Calculated properties

ωB97X-D3(BJ) predicts that gaseous CH3Cl⁺ (doublet, cation of: chloromethane) has a largest H-C-H angle of 118 degrees.